Calculated properties

Task: estimate the a collision-limit estimate on ωB97M-V//PBE0-D3(BJ) result for the gas-phase reaction TeFCl → TeCl + F (remark: not checked against measurements; spin-orbit coupling is treated only roughly).
Answer: log10 of an upper bound on the high-pressure rate constant in s⁻¹ at 200 °C -21.8, log10 of an upper bound on the high-pressure rate constant in s⁻¹ at 300 °C -15.2 and log10 of an upper bound on the high-pressure rate constant in s⁻¹ at 400 °C -10.6

Q: What does a collision-limit estimate on r2SCAN-D4//PBE0-D3(BJ) give for the gas-phase reaction Ti(MeCp)Cl3 → Ti(MeCp)Cl2 + Cl (remark: not checked against measurements)?
A: The log10 of an upper bound on the high-pressure rate constant in s⁻¹ at 200 °C is -24.2, the log10 of an upper bound on the high-pressure rate constant in s⁻¹ at 300 °C is -16.9 and the log10 of an upper bound on the high-pressure rate constant in s⁻¹ at 400 °C is -11.8.

Task: estimate the a collision-limit estimate on r2SCAN-D4//PBE0-D3(BJ) result for the gas-phase reaction P(SMe)3 → P(SMe)2 + SMe (remark: not checked against measurements).
Answer: log10 of an upper bound on the high-pressure rate constant in s⁻¹ at 200 °C -7.5, log10 of an upper bound on the high-pressure rate constant in s⁻¹ at 300 °C -2.9 and log10 of an upper bound on the high-pressure rate constant in s⁻¹ at 400 °C 0.3

Q: What does a collision-limit estimate on r2SCAN-D4//PBE0-D3(BJ) give for the gas-phase reaction Cr(CO)6 → Cr(CO)5 + CO (remark: not checked against measurements)?
A: The log10 of an upper bound on the high-pressure rate constant in s⁻¹ at 200 °C is -1.7, the log10 of an upper bound on the high-pressure rate constant in s⁻¹ at 300 °C is 1.9 and the log10 of an upper bound on the high-pressure rate constant in s⁻¹ at 400 °C is 4.4.

Task: estimate the a collision-limit estimate on PBE0-D3(BJ) result for the gas-phase reaction ZnH(OtBu) → Zn(OtBu) + H (remark: not checked against measurements).
Answer: log10 of an upper bound on the high-pressure rate constant in s⁻¹ at 200 °C -19.3, log10 of an upper bound on the high-pressure rate constant in s⁻¹ at 300 °C -13.0 and log10 of an upper bound on the high-pressure rate constant in s⁻¹ at 400 °C -8.6

Q: What does a collision-limit estimate on r2SCAN-D4//PBE0-D3(BJ) give for the gas-phase reaction SnCl3(NHEt) → SnCl3 + NHEt (remark: not checked against measurements)?
A: The log10 of an upper bound on the high-pressure rate constant in s⁻¹ at 200 °C is -7.6, the log10 of an upper bound on the high-pressure rate constant in s⁻¹ at 300 °C is -2.8 and the log10 of an upper bound on the high-pressure rate constant in s⁻¹ at 400 °C is 0.5.

Q: What does a collision-limit estimate on ωB97M(2)//PBE0-D3(BJ) give for the gas-phase reaction Hf(NHEt)(NMe2)3 → Hf(NMe2)3 + NHEt (remark: not checked against measurements)?
A: The log10 of an upper bound on the high-pressure rate constant in s⁻¹ at 200 °C is -27.2, the log10 of an upper bound on the high-pressure rate constant in s⁻¹ at 300 °C is -19.1 and the log10 of an upper bound on the high-pressure rate constant in s⁻¹ at 400 °C is -13.4.

Q: What does a collision-limit estimate on CCSD(T)//PBE0-D3(BJ) give for the gas-phase reaction CuCl(OH2) → CuCl + H2O (remark: not checked against measurements)?
A: The log10 of an upper bound on the high-pressure rate constant in s⁻¹ at 200 °C is 2.6, the log10 of an upper bound on the high-pressure rate constant in s⁻¹ at 300 °C is 5.0 and the log10 of an upper bound on the high-pressure rate constant in s⁻¹ at 400 °C is 6.6.

Task: estimate the a collision-limit estimate on ωB97M-V//PBE0-D3(BJ) result for the gas-phase reaction ZrCl(NMe2)3 → ZrCl(NMe2)2 + NMe2 (remark: not checked against measurements).
Answer: log10 of an upper bound on the high-pressure rate constant in s⁻¹ at 200 °C -21.4, log10 of an upper bound on the high-pressure rate constant in s⁻¹ at 300 °C -14.1 and log10 of an upper bound on the high-pressure rate constant in s⁻¹ at 400 °C -9.1

Q: What does a collision-limit estimate on ωB97M-V//PBE0-D3(BJ) give for the gas-phase reaction GeCl3(OCH2CF3) → GeCl3 + OCH2CF3 (remark: not checked against measurements)?
A: The log10 of an upper bound on the high-pressure rate constant in s⁻¹ at 200 °C is -18.6, the log10 of an upper bound on the high-pressure rate constant in s⁻¹ at 300 °C is -11.8 and the log10 of an upper bound on the high-pressure rate constant in s⁻¹ at 400 °C is -7.1.

Q: What does a collision-limit estimate on r2SCAN-D4//PBE0-D3(BJ) give for the gas-phase reaction GeHI3 → GeHI2 + I (remark: not checked against measurements)?
A: The log10 of an upper bound on the high-pressure rate constant in s⁻¹ at 200 °C is -8.0, the log10 of an upper bound on the high-pressure rate constant in s⁻¹ at 300 °C is -3.6 and the log10 of an upper bound on the high-pressure rate constant in s⁻¹ at 400 °C is -0.5.

Q: What does a collision-limit estimate on ωB97M(2)//PBE0-D3(BJ) give for the gas-phase reaction W(OEt)6 → W(OEt)5 + OEt (remark: not checked against measurements)?
A: The log10 of an upper bound on the high-pressure rate constant in s⁻¹ at 200 °C is -14.4, the log10 of an upper bound on the high-pressure rate constant in s⁻¹ at 300 °C is -8.2 and the log10 of an upper bound on the high-pressure rate constant in s⁻¹ at 400 °C is -3.9.

Task: estimate the a collision-limit estimate on ωB97M(2)//PBE0-D3(BJ) result for the gas-phase reaction Zr(MeCp)(OtBu)3 → Zr(MeCp)(OtBu)2 + OtBu (remark: not checked against measurements).
Answer: log10 of an upper bound on the high-pressure rate constant in s⁻¹ at 200 °C -30.5, log10 of an upper bound on the high-pressure rate constant in s⁻¹ at 300 °C -21.6 and log10 of an upper bound on the high-pressure rate constant in s⁻¹ at 400 °C -15.4

Task: estimate the a collision-limit estimate on ωB97M-V//PBE0-D3(BJ) result for the gas-phase reaction CoCp(C2Me2)(CO) → CoCp(CO) + butyne (C2Me2: 2-butyne, butyne: 2-butyne) (remark: not checked against measurements; unsure, as CCSD(T) disagrees).
Answer: log10 of an upper bound on the high-pressure rate constant in s⁻¹ at 200 °C 11.7 and log10 of an upper bound on the high-pressure rate constant in s⁻¹ at 300 °C 13.0

Q: What does a collision-limit estimate on PBE0-D3(BJ) give for the gas-phase reaction SiMe3(NMe2) → SiMe2(NMe2) + Me (remark: not checked against measurements)?
A: The log10 of an upper bound on the high-pressure rate constant in s⁻¹ at 200 °C is -21.6, the log10 of an upper bound on the high-pressure rate constant in s⁻¹ at 300 °C is -14.6 and the log10 of an upper bound on the high-pressure rate constant in s⁻¹ at 400 °C is -9.7.

Task: estimate the a collision-limit estimate on ωB97M-V//PBE0-D3(BJ) result for the gas-phase reaction AuMe3(NMe3) → AuMe3 + NMe3 (remark: not checked against measurements).
Answer: log10 of an upper bound on the high-pressure rate constant in s⁻¹ at 200 °C 5.8, log10 of an upper bound on the high-pressure rate constant in s⁻¹ at 300 °C 8.0 and log10 of an upper bound on the high-pressure rate constant in s⁻¹ at 400 °C 9.6

Task: estimate the a collision-limit estimate on PBE0-D3(BJ) result for the gas-phase reaction GeMe3(SiMe3) → GeMe3 + SiMe3 (remark: not checked against measurements).
Answer: log10 of an upper bound on the high-pressure rate constant in s⁻¹ at 200 °C -14.2, log10 of an upper bound on the high-pressure rate constant in s⁻¹ at 300 °C -8.4 and log10 of an upper bound on the high-pressure rate constant in s⁻¹ at 400 °C -4.2

Q: What does a collision-limit estimate on PBE0-D3(BJ) give for the gas-phase reaction Ti(NMe2)3(O2CH) → Ti(NMe2)3 + O2CH (remark: not checked against measurements)?
A: The log10 of an upper bound on the high-pressure rate constant in s⁻¹ at 200 °C is -31.1, the log10 of an upper bound on the high-pressure rate constant in s⁻¹ at 300 °C is -22.3 and the log10 of an upper bound on the high-pressure rate constant in s⁻¹ at 400 °C is -16.1.

Q: What does a collision-limit estimate on ωB97M-V//PBE0-D3(BJ) give for the gas-phase reaction CrO2(NH2)2 → CrO2(NH2) + NH2 (remark: not checked against measurements; unsure, as CCSD(T) disagrees)?
A: The log10 of an upper bound on the high-pressure rate constant in s⁻¹ at 200 °C is -8.4, the log10 of an upper bound on the high-pressure rate constant in s⁻¹ at 300 °C is -3.8 and the log10 of an upper bound on the high-pressure rate constant in s⁻¹ at 400 °C is -0.6.

Task: estimate the a collision-limit estimate on ωB97M-V//PBE0-D3(BJ) result for the gas-phase reaction Ru(PhEt)(tBu-dad) → Ru(tBu-dad) + PhEt (PhEt: ethylbenzene, tBu-dad: 1,4-di-tert-butyl-1,4-diazabutadiene) (remark: not checked against measurements; a ground state's spin is unsure).
Answer: log10 of an upper bound on the high-pressure rate constant in s⁻¹ at 200 °C -8.5, log10 of an upper bound on the high-pressure rate constant in s⁻¹ at 300 °C -3.2 and log10 of an upper bound on the high-pressure rate constant in s⁻¹ at 400 °C 0.4

Task: estimate the a collision-limit estimate on ωB97M-V//PBE0-D3(BJ) result for the gas-phase reaction IrCp(CO)(NH3) → IrCp(NH3) + CO (remark: not checked against measurements).
Answer: log10 of an upper bound on the high-pressure rate constant in s⁻¹ at 200 °C -9.4, log10 of an upper bound on the high-pressure rate constant in s⁻¹ at 300 °C -4.5 and log10 of an upper bound on the high-pressure rate constant in s⁻¹ at 400 °C -1.0

Q: What does a collision-limit estimate on ωB97M-V//PBE0-D3(BJ) give for the gas-phase reaction AsHMe2 → AsMe2 + H (remark: not checked against measurements)?
A: The log10 of an upper bound on the high-pressure rate constant in s⁻¹ at 200 °C is -16.5, the log10 of an upper bound on the high-pressure rate constant in s⁻¹ at 300 °C is -10.7 and the log10 of an upper bound on the high-pressure rate constant in s⁻¹ at 400 °C is -6.6.

Q: What does a collision-limit estimate on r2SCAN-D4//PBE0-D3(BJ) give for the gas-phase reaction CrI3 → CrI2 + I (remark: not checked against measurements)?
A: The log10 of an upper bound on the high-pressure rate constant in s⁻¹ at 200 °C is -3.7, the log10 of an upper bound on the high-pressure rate constant in s⁻¹ at 300 °C is -0.1 and the log10 of an upper bound on the high-pressure rate constant in s⁻¹ at 400 °C is 2.4.

Q: What does a collision-limit estimate on ωB97M-V//PBE0-D3(BJ) give for the gas-phase reaction [AlH2(SMe)]2 → 2 AlH2(SMe) (remark: not checked against measurements)?
A: The log10 of an upper bound on the high-pressure rate constant in s⁻¹ at 200 °C is -0.6, the log10 of an upper bound on the high-pressure rate constant in s⁻¹ at 300 °C is 2.9 and the log10 of an upper bound on the high-pressure rate constant in s⁻¹ at 400 °C is 5.3.

Q: What does a collision-limit estimate on CCSD(T)//PBE0-D3(BJ) give for the gas-phase reaction GeCl3(OiPr) → GeCl3 + OiPr (remark: not checked against measurements)?
A: The log10 of an upper bound on the high-pressure rate constant in s⁻¹ at 200 °C is -22.3, the log10 of an upper bound on the high-pressure rate constant in s⁻¹ at 300 °C is -14.9 and the log10 of an upper bound on the high-pressure rate constant in s⁻¹ at 400 °C is -9.7.

Task: estimate the a collision-limit estimate on ωB97M(2)//PBE0-D3(BJ) result for the gas-phase reaction Nb(vinyl)Cl4 → NbCl4 + vinyl (remark: not checked against measurements).
Answer: log10 of an upper bound on the high-pressure rate constant in s⁻¹ at 200 °C -3.5, log10 of an upper bound on the high-pressure rate constant in s⁻¹ at 300 °C 0.4 and log10 of an upper bound on the high-pressure rate constant in s⁻¹ at 400 °C 3.1

Q: What does a collision-limit estimate on CCSD(T)//PBE0-D3(BJ) give for the gas-phase reaction GaBr3(NMe3) → GaBr3 + NMe3 (remark: not checked against measurements)?
A: The log10 of an upper bound on the high-pressure rate constant in s⁻¹ at 200 °C is 1.2, the log10 of an upper bound on the high-pressure rate constant in s⁻¹ at 300 °C is 4.3 and the log10 of an upper bound on the high-pressure rate constant in s⁻¹ at 400 °C is 6.4.

Q: What does a collision-limit estimate on CCSD(T)//PBE0-D3(BJ) give for the gas-phase reaction GeCl2(thf) → GeCl2 + THF (thf: tetrahydrofuran) (remark: not checked against measurements)?
A: The log10 of an upper bound on the high-pressure rate constant in s⁻¹ at 200 °C is 10.0, the log10 of an upper bound on the high-pressure rate constant in s⁻¹ at 300 °C is 11.4 and the log10 of an upper bound on the high-pressure rate constant in s⁻¹ at 400 °C is 12.4.

Task: estimate the a collision-limit estimate on ωB97M-V//PBE0-D3(BJ) result for the gas-phase reaction [BH2(NEt2)]2 → 2 BH2(NEt2) (remark: not checked against measurements; at the collision or kT/h limit).
Answer: log10 of an upper bound on the high-pressure rate constant in s⁻¹ at 300 °C 13.1

Q: What does a collision-limit estimate on ωB97M(2)//PBE0-D3(BJ) give for the gas-phase reaction W(PF3)3 → W(PF3)2 + PF3 (remark: not checked against measurements)?
A: The log10 of an upper bound on the high-pressure rate constant in s⁻¹ at 200 °C is -10.7, the log10 of an upper bound on the high-pressure rate constant in s⁻¹ at 300 °C is -5.1 and the log10 of an upper bound on the high-pressure rate constant in s⁻¹ at 400 °C is -1.2.

Q: What does a collision-limit estimate on ωB97M(2)//PBE0-D3(BJ) give for the gas-phase reaction GaEt3(NCMe) → GaEt3 + MeCN (NCMe: acetonitrile) (remark: not checked against measurements)?
A: The log10 of an upper bound on the high-pressure rate constant in s⁻¹ at 200 °C is 11.9 and the log10 of an upper bound on the high-pressure rate constant in s⁻¹ at 300 °C is 12.8.

Q: What does a collision-limit estimate on ωB97M-V//PBE0-D3(BJ) give for the gas-phase reaction In(dmamp)3 → In(dmamp)2 + dmamp (dmamp: 1-dimethylamino-2-methyl-2-propoxo) (remark: not checked against measurements)?
A: The log10 of an upper bound on the high-pressure rate constant in s⁻¹ at 200 °C is -17.5, the log10 of an upper bound on the high-pressure rate constant in s⁻¹ at 300 °C is -10.4 and the log10 of an upper bound on the high-pressure rate constant in s⁻¹ at 400 °C is -5.5.